At the DFT (r2SCAN) level, the copper manganese telluride CuMn₂Te₄ (Fd3̄m) shows a maximum local magnetic moment of 3.94 Bohr magnetons, a μ_0M_s of 0.46 T, a magnitude of the spin polarisation of the Fermi-level density of states of 75 % and an E(lowest non-FM order) − E(FM) of 65 meV per magnetic atom.

At the r2SCAN+U+rVV10 level, the potassium nickel bromide KNiBr₃ (Pnma) shows a maximum local magnetic moment of 1.64 Bohr magnetons, a μ_0M_s of 0.00 T and an E(lowest non-FM order) − E(FM) of -2 meV per magnetic atom.

According to r2SCAN+U, the barium manganese oxide BaMn₃O₄ (P2₁/m) has a maximum local magnetic moment of 3.97 Bohr magnetons, a μ_0M_s of 0.48 T and an E(lowest non-FM order) − E(FM) of -126.2 meV per magnetic atom.

According to r2SCAN+U, the magnesium vanadium oxide Mg₃V₂O₅ (R3m) has a maximum local magnetic moment of 2.15 Bohr magnetons, a μ_0M_s of 0.00 T and an E(lowest non-FM order) − E(FM) of -441 meV per magnetic atom.